First-principles data

## polar orthorhombic Hf$_{0.25}$Zr$_{0.75}$O$_{2}$ with Ge substituting for 6.25% of the cations, stress-free, one quasi-random Zr23Hf7Ge2O64 cell
r2SCAN results
remark: not checked against measurements
Hill bulk modulus: 184 GPa
Hill shear modulus: 89 GPa

## amorphous InGaZnO$_{4}$ with a low mass density of 5.53 g cm⁻³, O atom (bonded to 2 In, 1 Ga and 1 Zn; 3.38 Å from the defect) at interstitial H (charge -1; as a hydroxyl; nearest metals Zn at 2.4 Å, Zn at 2.5 Å, Zn at 2.6 Å, In at 3.3 Å and Ga at 3.4 Å)
r2SCAN results
remark: such values missed their lab check; a learned potential made the glass; it may ionize in a larger cell; metals trap two of the electrons, and in HSE06 such forms are almost never as stable as charge +1; includes a lasting rearrangement of the glass
quadrupole coupling C_Q of ¹⁷O: 2.54 MHz
field-gradient asymmetry η: 0.68

## bare Ta(110) slab, reaction MoOCl4 → MoCl4* + O*, 1.23 nm² cell, gas at 10 Pa
transition-state theory on rev-vdW-DF2//r2SCAN+rVV10 results
remark: this method missed its lab check on sticking probabilities; a higher saddle may lie on the way; a lower, reacted state exists; with estimated vibrations
log10 of the net rate per site in s⁻¹, ignoring competing reactions (150 °C): 4.2
log10 of the net rate per site in s⁻¹, ignoring competing reactions (250 °C): 4.2
log10 of the net rate per site in s⁻¹, ignoring competing reactions (350 °C): 4.1
log10 of the net rate per site in s⁻¹, ignoring competing reactions (450 °C): 4.1

## breaking of the Si–C bond in Si(OH)$_{3}$-CH$_{2}$SiH$_{3}$ (model cluster for SiC or SiCO) by aqueous HF, 2 further explicit waters, etchant at 1 mol/L, an alternative to the lowest path found, associative path
r2SCAN-D4/SMD//B3LYP-D4 results
remark: this method missed its lab check
Gibbs energy barrier at 25 °C (largest rise from the reactants or any minimum reached first): 148.4 kJ/mol

## gas-phase reaction Cu(acac)2 → Cu(acac)(CH3) + CH3C(O)CHCO, acac: acetylacetonate
RPBE//PBE0-D3(BJ) results
remark: the same calculation in ωB97M-V missed its lab check on main-group barriers; a bond opens before this saddle, over an unknown barrier
activation enthalpy at 298 K (one step): 182.9 kJ/mol

## amorphous SiO2 with 4.1 OH per nm², reaction [C7H18NO2Si]* + Ru(tmm)(CO)3 → [C7H18NO2Si]Ru(tmm)(CO)2* + CO (Ru(tmm)(CO)3 = tricarbonyl(trimethylenemethane)ruthenium) at a full inhibitor layer of (3-aminopropyl)triethoxysilane (bound by APTES + H* → SiC7H18NO2* + C2H6O; 1.4 per nm²), less one molecule per cell,, 1.45 nm² cell, gas at 10 Pa
transition-state theory on rev-vdW-DF2//r2SCAN+rVV10 results
remark: not checked against measurements; an unconfirmed saddle; one patch of a glass that a learned potential made; the slab has a lower form; with estimated vibrations
log10 of the net rate per site in s⁻¹, ignoring competing reactions (150 °C): -21.5
log10 of the net rate per site in s⁻¹, ignoring competing reactions (250 °C): -17.7
log10 of the net rate per site in s⁻¹, ignoring competing reactions (350 °C): -15.1

## amorphous oxide with a metal composition of In:Ga:Zn = 1:3:2, Ga atom (bonded to 4 O; 3.50 Å from the defect) at interstitial H (charge -1; as H on metal; nearest metals Zn at 1.6 Å, Ga at 1.8 Å, Zn at 2.8 Å, Zn at 2.9 Å and Ga at 2.9 Å)
HSE06 on r2SCAN geometries results
remark: such values missed their lab check; a learned potential made the glass; usually not the lowest form at this charge
quadrupole coupling C_Q of ⁷¹Ga: -10.1 MHz

## the gas-phase dissociation PO2(OH) → PO2 + OH
r2SCAN-D4//ωB97X-D3(BJ) results
remark: not checked against measurements
bond dissociation energy at 0 K: 4.33 eV

## SiF$_{4}$ on the chlorinated rutile TiO$_{2}$(110) surface carrying 2.6 terminal and 2.6 bridging Cl atoms per nm², coverage 0.87 per nm², intact
HSE06-D3//r2SCAN+rVV10 results
remark: not checked against measurements; depends on the slab's thickness; at best metastable, as a reacted form is lower in r2SCAN+rVV10
adsorption energy (negative if bound): -0.69 eV

## gaseous RuO4, name: ruthenium tetroxide
ωB97M-V//ωB97X-D3(BJ) results
change in the anion's energy on relaxing from the neutral's geometry: -0.33 eV

## amorphous Al$_{2}$O$_{3}$ with 7.2×10¹⁴ OH/cm², H2 adsorbed on a full inhibitor layer of hexamethyldisilazane (bound by SiMe3(NHSiMe3) + H* → SiC3H9* + SiC3H11N; 2.7 per nm²), 1.11 nm² cell, gas at 10 Pa
transition-state theory on optB88-vdW//r2SCAN+rVV10 results
remark: r2SCAN+rVV10 missed its lab check on layers' densities and losses; one patch of a glass that a learned potential made; the slab has a lower form
log10 of the equilibrium fractional coverage by the intact molecule, ignoring reactions (250 °C): -7.9

## BHN(CH$_{3}$)$_{2}$* → N(CH$_{3}$)$_{2}$* + BH* on Mo(111)
harmonic transition-state theory on optB88-vdW//rev-vdW-DF2 results
remark: the same calculation in rev-vdW-DF2 missed its lab check on barriers
log10 of the forward rate constant in s⁻¹ (200 °C): 6.2
log10 of the forward rate constant in s⁻¹ (300 °C): 7.4
log10 of the forward rate constant in s⁻¹ (400 °C): 8.3
log10 of the backward rate constant in s⁻¹ (300 °C, per site at unit coverages): 5.9

## an isolated pair of neutral K and Cu atoms, lowest electronic state found, relative to the separate atoms
scalar-relativistic r2SCAN results
remark: not checked against measurements
interaction energy (0.2 Å apart): 10317.4 eV
interaction energy (0.25 Å apart): 6359.0 eV
interaction energy (0.3 Å apart): 4084.1 eV
interaction energy (0.35 Å apart): 2749.0 eV
interaction energy (0.4 Å apart): 1937.7 eV
interaction energy (0.45 Å apart): 1416.9 eV

## surface-bound SiH$_{3}$F on (10$\bar{1}$1)-oriented hexagonal MoSi$_{2}$ with silicon termination
r2SCAN+rVV10//rev-vdW-DF2 results
remark: the same calculation in rev-vdW-DF2 missed its lab check on binding energies
harmonic free energy of adsorption at 10 Pa (200 °C): 0.78 eV
harmonic free energy of adsorption at 10 Pa (300 °C): 0.98 eV
harmonic free energy of adsorption at 10 Pa (400 °C): 1.18 eV

## wurtzite GaN co-doped with Zn (16.7% of cation sites) and Hf (16.7% of cation sites), (0001) film at -2% biaxial strain, one quasi-random Ga32Zn8Hf8N48 cell
r2SCAN+rVV10 results
density: 7.176 g/cm³
effective polar phonon frequency (perpendicular to c): 540 cm-1
effective polar phonon frequency (along c): 493 cm-1

## gaseous Mo(NtBu)(NMe2)2⁻, doublet, anion of: (tert-butylimido)bis(dimethylamido)molybdenum
PBE0-D3(BJ)//ωB97X-D3(BJ) results
electronic energy of the quartet relative to the doublet: 0.20 eV

## wurtzite GaN co-doped with Mg (4.17% of cation sites) and Sn (4.17% of cation sites), stress-free, one quasi-random Ga44Mg2Sn2N48 cell, single domain
r2SCAN+rVV10 results
remark: this method missed its lab check
piezoelectric constant d33: 3.1 pm/V
piezoelectric constant d31: -1.6 pm/V
piezoelectric constant d15: -3.5 pm/V
piezoelectric constant d33,f of a clamped film (along c): 2.27 pm/V

## vacuum-separated ZrO$_{2}$ (011) slab containing 8 cation planes and constructed from the non-centrosymmetric orthorhombic structure (space group Pca2_1), polar axis c, with 1 HCl taken up on each face per 38 Å² cell
r2SCAN+rVV10 results
remark: not checked against measurements; it may have no barrier to the lower form; only metastable
effective coordination number in cation layer 1 (counted from the polarization's positive face): 5.8
effective coordination number in cation layer 2 (counted from the polarization's positive face): 6.9
effective coordination number in cation layer 3 (counted from the polarization's positive face): 6.3
effective coordination number in cation layer 4 (counted from the polarization's positive face): 6.4
effective coordination number in cation layer 5 (counted from the polarization's positive face): 6.3
effective coordination number in cation layer 6 (counted from the polarization's positive face): 6.5

## clean Cu(111) vs. amorphous SiO$_{2}$ with 4.1 OH/nm², initial uptake of trichloro(cyclopentadienyl)hafnium after the inhibitor acetylacetone (enol) (100 Pa; a layer with a one-molecule gap in each cell wherever it stays), precursor at 10 Pa
transition-state theory on r2SCAN+rVV10 (no better than guessing on published processes) results
remark: this method missed its lab check on sticking probabilities; first steps on ideal surfaces, not a film's selectivity; one patch of a glass that a learned potential made; the limits are for a further step that takes 1 s or no time; the slab has a lower form; this approach missed its lab check on selectivity; uptake on Cu(111) is rough; uptake on SiO2 may be too low
lower limit of log10 of the uptake rate on Cu(111) over that on SiO2 (150 °C): -2.7
lower limit of log10 of the uptake rate on Cu(111) over that on SiO2 (250 °C): -4.4
lower limit of log10 of the uptake rate on Cu(111) over that on SiO2 (350 °C): -5.5
upper limit of log10 of the uptake rate on Cu(111) over that on SiO2 (150 °C): 1.2
upper limit of log10 of the uptake rate on Cu(111) over that on SiO2 (250 °C): 2.2
upper limit of log10 of the uptake rate on Cu(111) over that on SiO2 (350 °C): 2.8

## splitting of surface-bound Si$_{2}$H$_{6}$ into 2 surface-bound SiH$_{3}$ fragments on iridium(111) with a pre-existing silicon coverage of 7.8 atoms per nm², 1.03 nm² cell
harmonic transition-state theory on rev-vdW-DF2 results
remark: this method missed its lab check on clean surfaces' barriers
log10 of the forward rate constant in s⁻¹ (200 °C): 3.5
log10 of the forward rate constant in s⁻¹ (300 °C): 4.8
log10 of the forward rate constant in s⁻¹ (400 °C): 5.7
log10 of the backward rate constant in s⁻¹ (300 °C, per site at unit coverages): -5.8
log10 of the reaction probability per collision from the gas (300 °C): -7.2

## GaP in F-43m, slip by 1/2[1-10] on (111), in the shuffle set, with 10×10²⁰ free electrons per cm³
HSE06 on r2SCAN geometries results
remark: not checked against measurements
unstable stacking fault energy (relaxed only along the normal): 1190 mJ/m²

## In$_{4}$AsP$_{3}$ in P$\bar{4}$3m, O$_{\mathrm{i}}$ center, an ordered alloy
r2SCAN+rVV10 with HSE06 band edges results
remark: a lower state may be missing
only stable charge: 0.00 e

## clean (110) surface of NiAl, N atom (bonded to 2 C and Ti, and to Al of the surface; one of 2 alike) of intact adsorbed Ti(NMe2)4, coverage 1.08 per nm²
r2SCAN+rVV10 results
bond length N-C: 1.47 Å
bond length N-Ti: 2.21 Å
bond length N-Al (to the surface): 1.99 Å
height above the adsorbate-free surface's top heavy atom: 2.3 Å

## ZB gallium(III) arsenide, Ta$_{\mathrm{Ga}}$ center, with the pure elements as reservoirs
rev-vdW-DF2 with HSE06 band edges results
remark: not checked against measurements
formation energy with Fermi level in mid gap: 2.63 eV
most stable charge with Fermi level in mid gap: 0.00 e

## wurtzite Al$_{0.67}$Sc$_{0.33}$N in which Hf replaces 4.17% of the cations and C replaces 4.17% of the anions, stress-free, one quasi-random Al30Sc16Hf2C2N46 cell
r2SCAN+rVV10 results
mean Born effective charge of N (perpendicular to c): -2.82 e
mean Born effective charge of N (along c): -2.98 e
mean Born effective charge of C (perpendicular to c): -2.64 e
mean Born effective charge of C (along c): -3.71 e

## ferroelectric orthorhombic hafnium dioxide, diffusion of interstitial palladium, path: the lowest for long-range travel along one line, charge +2
r2SCAN results
remark: not checked against measurements
migration barrier: 2.10 eV

## bare W(110) slab, reaction Mo(CO)6 → Mo(CO)5* + CO* at a full inhibitor layer of (dimethylamino)trimethylsilane (bound by SiMe3(NMe2) → SiC5H14N* + ½ H2; 2.0 per nm²), 1.48 nm² cell, gas at 10 Pa
transition-state theory on optB88-vdW//r2SCAN+rVV10 results
remark: not checked against measurements; from a constrained structure, not a true saddle; the inhibitors move aside, over an unknown barrier; the rate leaves out the wait in a deeper state, so may be far too fast; the top may be a constrained point on the way into the layer; with estimated vibrations
log10 of the net rate per site in s⁻¹, ignoring competing reactions (150 °C): 2.0
log10 of the net rate per site in s⁻¹, ignoring competing reactions (250 °C): 1.2
log10 of the net rate per site in s⁻¹, ignoring competing reactions (350 °C): 0.7

## the reaction Al(N(CH3)2)F2* → AlF2* + N(CH3)2* on Al/Co-terminated CoAl(110)
harmonic transition-state theory on RPBE//rev-vdW-DF2 results
log10 of the forward rate constant in s⁻¹ (200 °C): 4.4
log10 of the forward rate constant in s⁻¹ (300 °C): 5.8
log10 of the forward rate constant in s⁻¹ (400 °C): 6.9
log10 of the backward rate constant in s⁻¹ (300 °C, per site at unit coverages): 8.4
log10 of the reaction probability per collision from the gas (300 °C): -3.3

## an extra Cs atom in organosilicate glass (SiCOH) with two methyl groups to three Si, charge +1, mean over cells
DD-PBE0 on r2SCAN geometries results
remark: not checked against measurements; the glass is a bond-switching model
barrier to migrate 10 Å from its lowest site: 0.87 eV

## gas-phase ion-pair formation e⁻ + GeMe(vinyl) → GeMe⁺ + C2H3⁻ + e⁻
CCSD(T)//ωB97X-D3(BJ) results
remark: not checked against measurements
thermochemical threshold energy at 0 K: 9.55 eV

## homonuclear pair of neutral mercury atoms in isolation, lowest electronic state found, relative to the separate atoms
scalar-relativistic ωB97M-V results
remark: not checked against measurements
interaction energy (1 Å apart): 397.0 eV
interaction energy (1.1 Å apart): 258.0 eV
interaction energy (1.2 Å apart): 169.2 eV
interaction energy (1.3 Å apart): 112.7 eV
interaction energy (1.4 Å apart): 75.93 eV
interaction energy (1.5 Å apart): 50.77 eV

## gaseous Se(CF3)⁺, triplet, cation of: (trifluoromethyl)selenium
ωB97X-D3(BJ) results
Hirshfeld charge on the Se atom: 0.74 e
Hirshfeld charge on the trifluoromethyl ligand: 0.26 e
Hirshfeld spin population on the Se atom: 1.93
Hirshfeld spin population on the trifluoromethyl ligand: 0.07